Computed values

When substitutional indium on an tantalum site in a-Ni50Ta50 (mean over sites) is calculated with RPBE on r2SCAN geometries (remark: the same calculation in r2SCAN missed its lab check; a learned potential made the glass; only 2 sites gave a value; sites were chosen for an easy hop of the host's atom), the vacancy-mechanism activation energy referenced to Ta self-diffusion, ΔEm − Eb with Eb positive for attraction is -0.71 eV.